Computed values

[rev-vdW-DF2] Rh(CH2CHCH)(ads) on RhAl(110) with Al/Rh termination: smallest bond length between Rh of the adsorbate and Al of the surface = 2.37 Å, shortest adsorbate-surface Rh-Rh bond length = 2.74 Å, smallest bond length between C of the adsorbate and Rh of the surface = 2.11 Å, internal Rh-C bond length of the adsorbate = 2.00 Å, longest C-H bond length in the adsorbate = 1.11 Å, longest carbon-carbon bond length in the adsorbate = 1.46 Å